crystal, symmetry, case, theory, remark, result
bare rutile SnO2(110), -, "ordered monolayer of the thiol C18H38S (R-SH → RS* + H*, R = octadecyl, H* on a surface anion), packing density 2.33 molecules/nm², 1 per supercell", BEEF-vdW on rev-vdW-DF2 geometries, not checked against measurements; sensitive to the slab's thickness, "reaction energy per molecule (from the uncoated surface and the gas, negative if favourable) -2.65 eV"
InGaZnO4, P2/m, "Re on Ga's site, with its cations ordered, net spin 1 μB at charge +3 and 2 μB at charge +2", HSE06 + one-dimensional multiphonon theory, "from an extrapolated curve; other routes probably dominate; the repulsion is overstated; such values missed their lab check badly, and real capture can be far faster", direct multiphonon capture cross-section at 300 K (hole capture at charge +2) 1.4e-22 cm²; direct multiphonon capture cross-section at 150 K (hole capture at charge +2) 2.4e-24 cm²; direct multiphonon capture cross-section at 450 K (hole capture at charge +2) 9e-22 cm²; direct multiphonon capture coefficient at 300 K (hole capture at charge +2) 1.1e-15 cm³/s; activation energy of the capture cross-section near 300 K (hole capture at charge +2) 0.13 eV